Simulation summary

- hydroxyl-covered (0001) face of alpha-Al2O3 bearing 15.3 bridged OH groups per square nanometre, Cl atom (in Cl2Si; bonded to Si; accepting an H bond from O; Cl-Si 2.23 Å) of the adsorbed product of the step O-H* + O-SiCl3* → (O)2SiCl2* + HCl (earlier: SiCl4 binds at O-H and loses Cl as HCl), at a coverage of 0.73/nm²: PBEsol ΔSCF on r²SCAN+rVV10 geometries (remark: not checked against measurements; the product may have lower forms) Cl 2p3/2 BE shift (reference: Cl attached to Si in SiCl4 vapor) -4.00 eV
- hydroxylated (0001) slab of wurtzite ZnO (bridging OH: 5.6 nm⁻²), Cl atom (bonded to Cl, and to O of the surface) of intact adsorbed Cl2, at a coverage of 0.92/nm²: PBEsol ΔSCF on r²SCAN+rVV10 geometries (remark: not checked against measurements; the slab has an unscreened polarization field; partly dissociated, with a bond stretched by over 18%; at best metastable, as a reacted form is lower; a bond of the surface opens; less sure, as electrons probably drifted into a level that the hole pulls down) Cl 2p3/2 core-electron binding energy shift (ΔCEBE) relative to Cl bound to Cl in an isolated Cl2 molecule -4.41 eV
- hydroxylated (001) face of monoclinic-phase HfO2 bearing 7.6 bridging OH groups per square nanometer, Cl atom (bonded to Hf, and to Hf of the surface; accepting an H bond from O) of intact adsorbed HfCl4, at a coverage of 0.95/nm²: PBEsol ΔSCF on r²SCAN+rVV10 geometries (remark: not checked against measurements; partly dissociated, with a bond stretched by over 18%) Cl 2p3/2 BE shift (reference: Cl attached to Hf in HfCl4 vapor) -2.24 eV
- (111) surface of iridium with 25% of its fcc hollows occupied by oxygen in a 2×2 superstructure, Cl atom (bonded to Mo; one of 2 alike) of intact adsorbed MoOCl4, at a coverage of 0.98/nm²: RPBE ΔSCF on r²SCAN+rVV10 geometries (remark: not checked against measurements; at best metastable, as a reacted form is lower) ΔBE(Cl 2p3/2) vs. Cl bonded to Mo in MoOCl4(g) (adsorbate-free surface work function Φ added) -2.78 eV
- bare (111)-oriented copper surface, Cl atom (bonded to 3 Cu of the surface; one of 2 alike) of the adsorbed product of the step MoCl4* → MoCl3* + Cl* (earlier: MoCl5 dissociates at its bond to Cl), at a coverage of 1.14/nm²: PBEsol ΔSCF on r²SCAN+rVV10 geometries (remark: not checked against measurements; the product may have lower forms) ΔBE(Cl 2p3/2) vs. Cl bonded to H in HCl(g) (adsorbate-free surface work function Φ added) -4.10 eV
- bare Co(0001), Cl atom (bonded to 3 Co of the surface) of the adsorbed product of the step WCl5 → WCl4* + Cl*, coverage 1.19 per nm²: RPBE ΔSCF on r²SCAN+rVV10 geometries (remark: not checked against measurements; the program warned about the relaxation's electronic state; the product may have lower forms) ΔBE(Cl 2p3/2) vs. Cl bonded to H in HCl(g) (adsorbate-free surface work function Φ added) -4.00 eV
- amorphous SiO2 surface with OH at an areal density of 4.1 nm⁻², Cl atom (in Cl2Ta; bonded to Ta) of the adsorbed product of the step O-H* + (O)2TaCl3* → (O)3TaCl2* + HCl (earlier: TaCl5 binds at O-H and loses Cl as HCl, then the grafted group loses Cl as HCl to another O-H), at a coverage of 0.69/nm²: HSE06 ΔSCF on r²SCAN+rVV10 geometries (remark: not checked against measurements; one small patch, and a learned potential made the glass; the surface is metastable, as it has a lower form; the product may have lower forms) core-level Cl 2p3/2 binding-energy shift relative to Cl bonded to Ta in gaseous TaCl5, a mean over 5 such atoms -0.17 eV
- AlN(10-10) with 1 ML of NH2 on Al and 1 ML of H on N (1 ML = one per top-layer atom of that element), Cl atom (bonded to Si; one of 2 alike) of intact adsorbed SiCl4, at a coverage of 1.08/nm²: HSE06 ΔSCF on r²SCAN+rVV10 geometries (remark: not checked against measurements) Cl 2p3/2 BE shift (reference: Cl attached to Si in SiCl4 vapor) -4.61 eV
- bare (111)-oriented palladium surface, Cl atom (bonded to 3 Pd of the surface) of reacted ClF3 (split into Cl (on Pd) and 3 × F (on Pd)), at a coverage of 0.95/nm²: PBEsol ΔSCF on r²SCAN+rVV10 geometries (remark: not checked against measurements; other products may be lower) E_B(Cl 2p3/2) + Φ(adsorbate-free surface) − E_B(Cl 2p3/2 of Cl bonded to 3 F in gas-phase ClF3) -9.03 eV
- bare (110)-oriented surface of rutile-structured TiO2, Cl atom (in ClMoO2; bonded to Mo) of reacted MoO2Cl2 (split into ClMoO2 (on O and Ti) and Cl (on Ti)), at a coverage of 0.87/nm²: PBEsol ΔSCF on r²SCAN+rVV10 geometries (remark: not checked against measurements; other products may be lower) Cl 2p3/2 BE shift (reference: Cl attached to Mo in MoO2Cl2 vapor) -1.18 eV
- bare W(110), Cl atom (in ClTi; bonded to Ti, and to W of the surface) of the adsorbed product of the step TiCl2* → TiCl* + Cl* (earlier: TiCl4 dissociates at its bond to Cl, then the fragment gives Cl to the face), coverage 0.88 per nm²: PBEsol ΔSCF on r²SCAN+rVV10 geometries (remark: not checked against measurements; the product may have lower forms) ΔBE(Cl 2p3/2) vs. Cl bonded to Ti in TiCl4(g) (adsorbate-free surface work function Φ added) -2.10 eV